Q: What does rev-vdW-DF2 give for AlI3 adsorbed on Al/Rh-terminated RhAl(110) precovered with 11.9 F per nm² (1.01 nm² cell) (remark: the surface itself rearranges; the layer rearranges into a lower form than its reference; an adsorbed state may be short-lived; it may split as it lands; the layer has a lower arrangement that the search missed; may include a further rebuilding of the surface)?
A: The d(I_ads–Rh_surf), shortest is 2.82 Å, the d(I_ads–Al_surf), shortest is 3.22 Å and the r_max(Al–I), adsorbate-internal bonds is 2.58 Å.